1. Co$_3$Cu$_5$In$_{16}$ (P4/mmm): r2SCAN meta-GGA magnetic moment per atom 0.00 μB/atom
2. Hf$_2$Zr$_2$Hg$_2$C$_3$ (P$\bar{3}$m1): r2SCAN meta-GGA magnetic moment per atom 0.00 μB/atom
3. ceria (CeO$_2$): r2SCAN+U D$_{calc}$ 7.11 g/cm3; vs experiment: density = 7.3 g/cm³ (given as specific gravity)
4. Na2ThI4Cl2 (P42/mnm): HSE06 hybrid DFT calculated direct band gap 3.94 eV